Compound	Symmetry	Case	Method	Remark	Result
cubic boron nitride	F-43m	C_N defect, charge state -1, free-carrier scattering neglected, defect concentration 1 × 10²⁰ cm⁻³	HSE06 (partly with r2SCAN force constants) + T-matrix and Boltzmann transport	the same calculation in r2SCAN missed its lab check on dopants that give free carriers	mean phonon-defect scattering rate from the mass change alone (3 THz) 0.00053 ns⁻¹; mean phonon-defect scattering rate from the mass change alone (4 THz) 0.0017 ns⁻¹; mean phonon-defect scattering rate from the mass change alone (6 THz) 0.0090 ns⁻¹; mean phonon-defect scattering rate from the mass change alone (8 THz) 0.030 ns⁻¹; mean phonon-defect scattering rate from the mass change alone (12 THz) 0.18 ns⁻¹; mean phonon-defect scattering rate from the mass change alone (16 THz) 0.89 ns⁻¹
beta-Ga2O3	C2/m	As on O's site, threefold (two tetrahedral Ga neighbors) O site, charge +1, no free-carrier scattering, 1e20 defects/cm³	r2SCAN + T-matrix and Boltzmann transport	this method missed its lab check on dopants that give free carriers	mean phonon-defect scattering rate from the mass change alone (1.5 THz) 0.32 ns⁻¹; mean phonon-defect scattering rate from the mass change alone (2 THz) 1.4 ns⁻¹; mean phonon-defect scattering rate from the mass change alone (3 THz) 14 ns⁻¹; mean phonon-defect scattering rate from the mass change alone (4 THz) 20 ns⁻¹; mean phonon-defect scattering rate from the mass change alone (6 THz) 14 ns⁻¹
3C-SiC	F-43m	Ge on C's site, charge +2, 2 unpaired electrons, no free-carrier scattering, 1e20 defects/cm³	HSE06 (partly with r2SCAN force constants) + T-matrix and Boltzmann transport	the same calculation in r2SCAN missed its lab check on dopants that give free carriers; leaves out scattering by the defect's spin or reorientation; rough, as its electronic state depends on the k-points	mean phonon-defect scattering rate from the mass change alone (2 THz) 0.35 ns⁻¹; mean phonon-defect scattering rate from the mass change alone (3 THz) 2.3 ns⁻¹; mean phonon-defect scattering rate from the mass change alone (4 THz) 11 ns⁻¹; mean phonon-defect scattering rate from the mass change alone (6 THz) 180 ns⁻¹; mean phonon-defect scattering rate from the mass change alone (8 THz) 120 ns⁻¹; mean phonon-defect scattering rate from the mass change alone (12 THz) 57 ns⁻¹
zinc-blende aluminum phosphide	-	W_Al defect, q = +1, S = 2/2, without phonon–carrier scattering, n_def = 1×10²⁰ cm⁻³	PBEsol (partly with r2SCAN force constants) + T-matrix and Boltzmann transport	the same calculation in r2SCAN missed its lab check on dopants that give free carriers; leaves out scattering by the defect's spin or reorientation	mean phonon-defect scattering rate from the mass change alone (1 THz) 2.3 ns⁻¹; mean phonon-defect scattering rate from the mass change alone (1.5 THz) 31 ns⁻¹; mean phonon-defect scattering rate from the mass change alone (2 THz) 450 ns⁻¹; mean phonon-defect scattering rate from the mass change alone (3 THz) 69 ns⁻¹; mean phonon-defect scattering rate from the mass change alone (4 THz) 48 ns⁻¹; mean phonon-defect scattering rate from the mass change alone (6 THz) 46 ns⁻¹
α-beryllium oxide	-	S_O defect, N_defect = 1E+20 cm-3, zero defect charge	HSE06 (partly with r2SCAN force constants) + T-matrix and Boltzmann transport	the same calculation in r2SCAN missed its lab check	mean phonon-defect scattering rate from the mass change alone (3 THz) 0.16 ns⁻¹; mean phonon-defect scattering rate from the mass change alone (4 THz) 0.58 ns⁻¹; mean phonon-defect scattering rate from the mass change alone (6 THz) 4.2 ns⁻¹; mean phonon-defect scattering rate from the mass change alone (8 THz) 24 ns⁻¹; mean phonon-defect scattering rate from the mass change alone (12 THz) 42 ns⁻¹; mean phonon-defect scattering rate from the mass change alone (16 THz) 44 ns⁻¹
zinc-blende gallium antimonide	F-43m	C_Sb defect, charge state -1, free-carrier scattering neglected, defect concentration 1 × 10²⁰ cm⁻³	HSE06 (partly with r2SCAN force constants) + T-matrix and Boltzmann transport	the same calculation in r2SCAN missed its lab check on dopants that give free carriers	mean phonon-defect scattering rate from the mass change alone (0.5 THz) 0.038 ns⁻¹; mean phonon-defect scattering rate from the mass change alone (1 THz) 0.63 ns⁻¹; mean phonon-defect scattering rate from the mass change alone (1.5 THz) 5.2 ns⁻¹; mean phonon-defect scattering rate from the mass change alone (2 THz) 24 ns⁻¹; mean phonon-defect scattering rate from the mass change alone (3 THz) 55 ns⁻¹
rhombohedral indium gallium zinc oxide	R3m	Sc_Zn defect, ordered cell, defect charge +1, defect density 1e20 cm⁻³, scattering by free carriers not included	HSE06 (partly with r2SCAN force constants) + T-matrix and Boltzmann transport	the same calculation in r2SCAN missed its lab check on dopants that give free carriers; the real, disordered material conducts heat much less well	mean phonon-defect scattering rate from the mass change alone (0.5 THz) 0.00047 ns⁻¹; mean phonon-defect scattering rate from the mass change alone (1 THz) 0.0077 ns⁻¹; mean phonon-defect scattering rate from the mass change alone (1.5 THz) 0.041 ns⁻¹; mean phonon-defect scattering rate from the mass change alone (2 THz) 0.15 ns⁻¹; mean phonon-defect scattering rate from the mass change alone (3 THz) 1.9 ns⁻¹; mean phonon-defect scattering rate from the mass change alone (4 THz) 7.4 ns⁻¹
α-alumina	R-3c	H_O defect, charge state -1, off-site H (interstitial–vacancy-like), free-carrier scattering neglected, defect concentration 1×10²⁰ cm⁻³	PBEsol (partly with r2SCAN force constants) + T-matrix and Boltzmann transport	the same calculation in r2SCAN missed its lab check on dopants that give free carriers	mean phonon-defect scattering rate from the mass change alone (2 THz) 0.023 ns⁻¹; mean phonon-defect scattering rate from the mass change alone (3 THz) 0.11 ns⁻¹; mean phonon-defect scattering rate from the mass change alone (4 THz) 0.32 ns⁻¹; mean phonon-defect scattering rate from the mass change alone (6 THz) 1.4 ns⁻¹; mean phonon-defect scattering rate from the mass change alone (8 THz) 2.6 ns⁻¹; mean phonon-defect scattering rate from the mass change alone (12 THz) 14 ns⁻¹
cubic carbon	Fd-3m	Mo_C defect, defect charge -1, spin moment 1 μB, 1×10²⁰ defects per cm³, phonon-electron scattering not included	HSE06 (partly with r2SCAN force constants) + T-matrix and Boltzmann transport	the same calculation in r2SCAN missed its lab check on dopants that give free carriers; leaves out scattering by the defect's spin or reorientation; rough, as its electronic state depends on the k-points; the force constants are rough	mean phonon-defect scattering rate from the mass change alone (4 THz) 3.1 ns⁻¹; mean phonon-defect scattering rate from the mass change alone (6 THz) 35 ns⁻¹; mean phonon-defect scattering rate from the mass change alone (8 THz) 540 ns⁻¹; mean phonon-defect scattering rate from the mass change alone (12 THz) 150 ns⁻¹; mean phonon-defect scattering rate from the mass change alone (16 THz) 67 ns⁻¹; mean phonon-defect scattering rate from the mass change alone (24 THz) 75 ns⁻¹
silicon-I	-	N_Si defect, q = 0, 1 unpaired e⁻, off-site N, n_def = 1 × 10²⁰ cm⁻³	PBEsol (partly with r2SCAN force constants) + T-matrix and Boltzmann transport	the same calculation in r2SCAN missed its lab check; leaves out scattering by the defect's spin or reorientation; from a small supercell, whose images affect the defect strongly; sensitive to a small gap between the defect's levels	mean phonon-defect scattering rate from the mass change alone (1 THz) 0.0080 ns⁻¹; mean phonon-defect scattering rate from the mass change alone (1.5 THz) 0.042 ns⁻¹; mean phonon-defect scattering rate from the mass change alone (2 THz) 0.14 ns⁻¹; mean phonon-defect scattering rate from the mass change alone (3 THz) 1.4 ns⁻¹; mean phonon-defect scattering rate from the mass change alone (4 THz) 7.8 ns⁻¹; mean phonon-defect scattering rate from the mass change alone (6 THz) 22 ns⁻¹
ZB indium arsenide	-	Si_As defect, charge state -1, free-carrier scattering neglected, defect concentration 1 × 10²⁰ cm⁻³	PBEsol (partly with r2SCAN force constants) + T-matrix and Boltzmann transport	the same calculation in r2SCAN missed its lab check on dopants that give free carriers; the host's gap nearly or wholly closes in this functional	mean phonon-defect scattering rate from the mass change alone (0.5 THz) 0.012 ns⁻¹; mean phonon-defect scattering rate from the mass change alone (1 THz) 0.30 ns⁻¹; mean phonon-defect scattering rate from the mass change alone (1.5 THz) 4.6 ns⁻¹; mean phonon-defect scattering rate from the mass change alone (2 THz) 4.9 ns⁻¹
cubic indium phosphide	F-43m	O_P defect, charge state -1, free-carrier scattering neglected, defect concentration 1 × 10²⁰ cm⁻³	PBEsol (partly with r2SCAN force constants) + T-matrix and Boltzmann transport	the same calculation in r2SCAN missed its lab check on dopants that give free carriers; from a small supercell, whose images affect the defect strongly	mean phonon-defect scattering rate from the mass change alone (0.5 THz) 0.00099 ns⁻¹; mean phonon-defect scattering rate from the mass change alone (1 THz) 0.021 ns⁻¹; mean phonon-defect scattering rate from the mass change alone (1.5 THz) 0.21 ns⁻¹; mean phonon-defect scattering rate from the mass change alone (2 THz) 0.84 ns⁻¹; mean phonon-defect scattering rate from the mass change alone (3 THz) 0.11 ns⁻¹
zinc-blende GaP	F-43m	Ge on Ga's site, charge +1, no free-carrier scattering, 1e20 defects/cm³	r2SCAN + T-matrix and Boltzmann transport	this method missed its lab check on dopants that give free carriers	mean phonon-defect scattering rate from the mass change alone (0.5 THz) 1.6e-05 ns⁻¹; mean phonon-defect scattering rate from the mass change alone (1 THz) 0.00029 ns⁻¹; mean phonon-defect scattering rate from the mass change alone (1.5 THz) 0.0019 ns⁻¹; mean phonon-defect scattering rate from the mass change alone (2 THz) 0.0093 ns⁻¹; mean phonon-defect scattering rate from the mass change alone (3 THz) 0.16 ns⁻¹
beta-silicon nitride	P63/m	As_N defect, 1×10²⁰ cm⁻³ defects on 6h N sites, charge state +2, relaxed to As_i–V_N-like geometry, electron-phonon scattering not included	HSE06 (partly with r2SCAN force constants) + T-matrix and Boltzmann transport	the same calculation in r2SCAN missed its lab check on dopants that give free carriers; this method makes the pure crystal's conductivity far too high	mean phonon-defect scattering rate from the mass change alone (2 THz) 0.80 ns⁻¹; mean phonon-defect scattering rate from the mass change alone (3 THz) 11 ns⁻¹; mean phonon-defect scattering rate from the mass change alone (4 THz) 77 ns⁻¹; mean phonon-defect scattering rate from the mass change alone (6 THz) 110 ns⁻¹; mean phonon-defect scattering rate from the mass change alone (8 THz) 73 ns⁻¹; mean phonon-defect scattering rate from the mass change alone (12 THz) 58 ns⁻¹
B3 aluminum arsenide	-	Sb_Al defect, N_defect = 1E+20 cm-3, zero defect charge	HSE06 (partly with r2SCAN force constants) + T-matrix and Boltzmann transport	the same calculation in r2SCAN missed its lab check; from a small supercell, whose images affect the defect strongly; the force constants are rough	mean phonon-defect scattering rate from the mass change alone (0.5 THz) 0.027 ns⁻¹; mean phonon-defect scattering rate from the mass change alone (1 THz) 0.59 ns⁻¹; mean phonon-defect scattering rate from the mass change alone (1.5 THz) 5.7 ns⁻¹; mean phonon-defect scattering rate from the mass change alone (2 THz) 60 ns⁻¹; mean phonon-defect scattering rate from the mass change alone (3 THz) 43 ns⁻¹; mean phonon-defect scattering rate from the mass change alone (4 THz) 31 ns⁻¹
cubic boron phosphide	-	Be_B defect, charge state -1, free-carrier scattering neglected, defect concentration 1 × 10²⁰ cm⁻³	PBEsol (partly with r2SCAN force constants) + T-matrix and Boltzmann transport	the same calculation in r2SCAN missed its lab check on dopants that give free carriers	mean phonon-defect scattering rate from the mass change alone (1.5 THz) 0.00013 ns⁻¹; mean phonon-defect scattering rate from the mass change alone (2 THz) 0.00040 ns⁻¹; mean phonon-defect scattering rate from the mass change alone (3 THz) 0.0021 ns⁻¹; mean phonon-defect scattering rate from the mass change alone (4 THz) 0.0074 ns⁻¹; mean phonon-defect scattering rate from the mass change alone (6 THz) 0.057 ns⁻¹; mean phonon-defect scattering rate from the mass change alone (8 THz) 0.21 ns⁻¹
wurtzite aluminum nitride	P63mc	Au_Al defect, q = +1, S = 3/2, without phonon–carrier scattering, n_def = 1×10²⁰ cm⁻³	r2SCAN + T-matrix and Boltzmann transport	this method missed its lab check on dopants that give free carriers; leaves out scattering by the defect's spin or reorientation	mean phonon-defect scattering rate from the mass change alone (2 THz) 8.9 ns⁻¹; mean phonon-defect scattering rate from the mass change alone (3 THz) 180 ns⁻¹; mean phonon-defect scattering rate from the mass change alone (4 THz) 510 ns⁻¹; mean phonon-defect scattering rate from the mass change alone (6 THz) 84 ns⁻¹; mean phonon-defect scattering rate from the mass change alone (8 THz) 56 ns⁻¹; mean phonon-defect scattering rate from the mass change alone (12 THz) 76 ns⁻¹
wurtzite zinc oxide	P63mc	Bi_Zn defect, charge state +1, free-carrier scattering neglected, defect concentration 1 × 10²⁰ cm⁻³	PBEsol (partly with r2SCAN force constants) + T-matrix and Boltzmann transport	the same calculation in r2SCAN missed its lab check on dopants that give free carriers; the longest shear waves are probably too slow	mean phonon-defect scattering rate from the mass change alone (0.5 THz) 0.067 ns⁻¹; mean phonon-defect scattering rate from the mass change alone (1 THz) 1.4 ns⁻¹
diamond-cubic germanium	Fd-3m	Li_Ge defect, charge state -3, off-site Li (interstitial–vacancy-like), free-carrier scattering neglected, defect concentration 1×10²⁰ cm⁻³	r2SCAN + T-matrix and Boltzmann transport	this method missed its lab check on dopants that give free carriers; rough, as its electronic state depends on the k-points; rough, as an atom is too loosely held to be harmonic; sensitive to a small gap between the defect's levels	mean phonon-defect scattering rate from the mass change alone (0.5 THz) 0.0086 ns⁻¹; mean phonon-defect scattering rate from the mass change alone (1 THz) 0.14 ns⁻¹; mean phonon-defect scattering rate from the mass change alone (1.5 THz) 0.77 ns⁻¹; mean phonon-defect scattering rate from the mass change alone (2 THz) 4.4 ns⁻¹; mean phonon-defect scattering rate from the mass change alone (3 THz) 29 ns⁻¹; mean phonon-defect scattering rate from the mass change alone (4 THz) 45 ns⁻¹
wurtzite gallium nitride	P63mc	Gd_Ga defect, N_defect = 1E+20 cm-3, zero defect charge	PBEsol (partly with r2SCAN force constants) + T-matrix and Boltzmann transport	the same calculation in r2SCAN missed its lab check; from a small supercell, whose images affect the defect strongly	mean phonon-defect scattering rate from the mass change alone (1 THz) 0.086 ns⁻¹; mean phonon-defect scattering rate from the mass change alone (1.5 THz) 0.52 ns⁻¹; mean phonon-defect scattering rate from the mass change alone (2 THz) 2.2 ns⁻¹; mean phonon-defect scattering rate from the mass change alone (3 THz) 35 ns⁻¹; mean phonon-defect scattering rate from the mass change alone (4 THz) 71 ns⁻¹; mean phonon-defect scattering rate from the mass change alone (6 THz) 27 ns⁻¹
zinc-blende Ge0.5Si0.5	-	Ni_Ge defect, ordered structure, neutral charge state, defect concentration 1×10²⁰ cm⁻³	r2SCAN + T-matrix and Boltzmann transport	this method missed its lab check; rough, as its electronic state depends on the k-points; the real, disordered material conducts heat much less well	mean phonon-defect scattering rate from the mass change alone (0.5 THz) 0.00036 ns⁻¹; mean phonon-defect scattering rate from the mass change alone (1 THz) 0.0060 ns⁻¹; mean phonon-defect scattering rate from the mass change alone (1.5 THz) 0.035 ns⁻¹; mean phonon-defect scattering rate from the mass change alone (2 THz) 0.14 ns⁻¹; mean phonon-defect scattering rate from the mass change alone (3 THz) 1.9 ns⁻¹; mean phonon-defect scattering rate from the mass change alone (4 THz) 4.5 ns⁻¹
rutile germanium dioxide	P42/mnm	As_Ge defect, charge state +1, free-carrier scattering neglected, defect concentration 1 × 10²⁰ cm⁻³	r2SCAN + T-matrix and Boltzmann transport	this method missed its lab check on dopants that give free carriers; the change in the bonds probably reaches beyond the atoms calculated	mean phonon-defect scattering rate from the mass change alone (1.5 THz) 0.00016 ns⁻¹; mean phonon-defect scattering rate from the mass change alone (2 THz) 0.00053 ns⁻¹; mean phonon-defect scattering rate from the mass change alone (3 THz) 0.0033 ns⁻¹; mean phonon-defect scattering rate from the mass change alone (4 THz) 0.018 ns⁻¹; mean phonon-defect scattering rate from the mass change alone (6 THz) 0.17 ns⁻¹; mean phonon-defect scattering rate from the mass change alone (8 THz) 0.12 ns⁻¹
monoclinic hafnium oxide	P21/c	La_Hf defect, charge state -1, free-carrier scattering neglected, defect concentration 1 × 10²⁰ cm⁻³	HSE06 (partly with r2SCAN force constants) + T-matrix and Boltzmann transport	the same calculation in r2SCAN missed its lab check on dopants that give free carriers; the host's anharmonic force constants fit less well than usual	mean phonon-defect scattering rate from the mass change alone (1.5 THz) 0.059 ns⁻¹; mean phonon-defect scattering rate from the mass change alone (2 THz) 0.21 ns⁻¹; mean phonon-defect scattering rate from the mass change alone (3 THz) 1.8 ns⁻¹; mean phonon-defect scattering rate from the mass change alone (4 THz) 7.2 ns⁻¹; mean phonon-defect scattering rate from the mass change alone (6 THz) 11 ns⁻¹; mean phonon-defect scattering rate from the mass change alone (8 THz) 11 ns⁻¹